Calculated properties

AuSn₂ intermetallic [Fm3̄m, #225], (111) facet, 11.6 Å film by r2SCAN+SOC (remark: doubtful: it includes the strain energy of another functional's geometry) -> surface energy per unit area 0.36 J/m^2
LiHg3 [P63/mmc], (0001) surface, 9.6 Å film by r2SCAN+D3(BJ) (remark: doubtful: it includes the strain energy of another functional's geometry) -> surface energy per unit area 0.65 J/m^2
(010)-oriented W₃SiGe₅ surface [Fmm2, #42], 21.2 Å film by PBE -> surface energy per unit area 1.59 J/m^2
(010)-oriented GaB₂N₂As surface [Cm, #8], 9.1 Å film by PET-MAD-S 1.6+D3(BJ) (machine-learned potential) (remark: doubtful: the cells may differ in a second way, such as a distortion that only some of them made, so their differences needn't come from the stated change) -> surface energy per unit area -0.57 J/m^2
(112̄0)-oriented ordered Ta₀.₅Nb₀.₅As₀.₅P₀.₅ surface [P3m1, #156], 10.1 Å film by PBE -> surface energy per unit area 2.17 J/m^2
(010)-oriented monoclinic ZrO₂ surface, 5.2 Å film by PBEsol -> surface energy per unit area 2.42 J/m^2 [measured: ZrO2 (monoclinic, P21/c): mean surface energy 1.9 J/m² (surface enthalpy, derived from calorimetric data)]
In3P2As [P3m1], (11-20) surface, 8.5 Å film by PBE -> surface energy per unit area 0.51 J/m^2
(001)-oriented FeSi-type CoSi surface, 11.1 Å film by rSCAN (remark: doubtful: it includes the strain energy of another functional's geometry) -> surface energy per unit area 2.10 J/m^2
SrCd2As2 [P-3m1], (0001) surface, 7.3 Å film by PBEsol -> surface energy per unit area 0.52 J/m^2
Zr₂Ga intermetallic [I4/mcm, #140], (100) facet, 9.9 Å film by optB88-vdW (remark: doubtful: it includes the strain energy of another functional's geometry) -> surface energy per unit area 2.22 J/m^2
(010)-oriented orthorhombic PdSi surface, 5.2 Å film by PBE (remark: doubtful: it includes the strain energy of another functional's geometry) -> surface energy per unit area 1.32 J/m^2
(111)-oriented gamma′-Ni₃Ga surface, 4.1 Å film by MACE-MPA-0 (machine-learned potential) -> surface energy per unit area 1.58 J/m^2
ZrCuInBi intermetallic [P4/nmm, #129], (100) facet, 4.2 Å film by MACE-MPA-0 (machine-learned potential) -> surface energy per unit area 0.49 J/m^2
(101̄0)-oriented 4H-Cu surface, 8.9 Å film by MACE-MPA-0 (machine-learned potential) -> surface energy per unit area 1.30 J/m^2 [measured: Cu (fcc, Fm-3m): mean surface energy 1.7 J/m²]
magnesium tin arsenide MgSnAs₂ [R3m, #160], (112̄0) facet, 4.3 Å film by PET-OMat-S (machine-learned potential) -> surface energy per unit area 0.40 J/m^2
TaNbN2 [P-6m2], (11-20) surface, 8.8 Å film by PBE (remark: doubtful: it includes the strain energy of another functional's geometry) -> surface energy per unit area 3.08 J/m^2